Calculated properties

Compound; System; Method; Remark; Transition level above valence band of Si0.5Ge0.5 (+1/0) [eV]; Transition level above valence band of Si0.5Ge0.5 (0/-1) [eV]
V_Ge near the SiO2/Si0.5Ge0.5(001) interface with Si0.5Ge0.5 coherently strained to Si; 4.9 Å into Si0.5Ge0.5 from interface no. 1, site having 2 Ge and 2 Si atoms as bonding partners; TASK; "one site in one model; one charge is only metastable; the same calculation in HSE06 missed its lab check"; -0.60; -0.06